Calculated properties

- La6OsI10(010) [P-1, triclinic], I termination above I and LaI: r2SCAN+rVV10 outer atoms move out from slab middle (I) -0.01 Å